DFT results

Formula, Space group, Theory, Result
(NH4)2In2B2P4O16(OH)2, P-1, r2SCAN, elastic constant (C24) -5.1 GPa; elastic constant (C25) -0.6 GPa; elastic constant (C26) -6.4 GPa; elastic constant (C34) -14.2 GPa; elastic constant (C35) 11.0 GPa; elastic constant (C36) -10.5 GPa
C32H22Cd2N6O14, P-1, r2SCAN+rVV10, elastic constant (C11) 32.9 GPa; elastic constant (C12) 14.3 GPa; elastic constant (C13) 10.2 GPa; elastic constant (C22) 46.5 GPa; elastic constant (C23) 11.0 GPa; elastic constant (C33) 22.9 GPa
NbRh5Zn4, P4/mmm, r2SCAN, elastic constant (C11) 204 GPa; elastic constant (C12) 167 GPa; elastic constant (C13) 183 GPa; elastic constant (C33) 262 GPa; elastic constant (C44) 88.4 GPa; elastic constant (C66) 113 GPa
RhPd4Pt4, I4/mmm, r2SCAN, elastic constant (C11) 345 GPa; elastic constant (C12) 129 GPa; elastic constant (C13) 187 GPa; elastic constant (C33) 298 GPa; elastic constant (C44) 104 GPa; elastic constant (C66) 54.8 GPa
C5H5BrCuN3O2, P21/c, r2SCAN+rVV10, elastic constant (C11) 24.2 GPa; elastic constant (C12) 9.5 GPa; elastic constant (C13) 12.5 GPa; elastic constant (C22) 27.2 GPa; elastic constant (C23) 13.9 GPa; elastic constant (C33) 40.4 GPa
La3Pt4Sn4, Immm, r2SCAN, elastic constant (C44) 40.9 GPa; elastic constant (C55) 30.7 GPa; elastic constant (C66) 53.5 GPa
digallium triselenide, I4_1md, r2SCAN+rVV10, elastic constant (C11) 73.8 GPa; elastic constant (C12) 14.5 GPa; elastic constant (C13) 11.3 GPa; elastic constant (C33) 47.1 GPa; elastic constant (C44) 21.0 GPa; elastic constant (C66) 6.6 GPa
MgAu4, I4/m, r2SCAN, elastic constant (C16) -9.4 GPa